First-principles data

- UPbNa2O6 (space group R3, rhombohedral): r2SCAN shifted to the HSE06 gap + spin-orbit coupling refractive index at long wavelengths 2.15, electronic permittivity 4.61, refractive index at 589 nm 2.26, birefringence at long wavelengths 0.007, birefringence at 589 nm 0.010, onset of direct absorption at 1 per μm 2.90 eV